Simulation summary

Within transition-state theory on HSE06-D3(BJ)//r2SCAN+rVV10, the ligand transfer F* + SOCl2 → Cl* + SOFCl, which hands Cl to a top Si atom (originally bonded to 3 O and 1 F) on F-covered amorphous SiO2 (4.1 F atoms/nm²) (1.45 nm^2 surface supercell) (remark: r2SCAN+rVV10 missed its lab check on barriers; one patch of a glass that a learned potential made; the surface is metastable, as it has a lower form) is found to have a log10 of the rate per vacant site in s⁻¹ for barrier crossing from the gas phase, 1 Torr and 150 °C of -23.4, a log10 of the rate per vacant site in s⁻¹ for barrier crossing from the gas phase, 1 Torr and 250 °C of -18.7, a log10 of the rate per vacant site in s⁻¹ for barrier crossing from the gas phase, 1 Torr and 350 °C of -15.5, a log10 of the surface reaction rate constant in s⁻¹ at 150 °C, from the adsorbed state of -18.0, a log10 of the surface reaction rate constant in s⁻¹ at 250 °C, from the adsorbed state of -12.3 and a log10 of the surface reaction rate constant in s⁻¹ at 350 °C, from the adsorbed state of -8.4.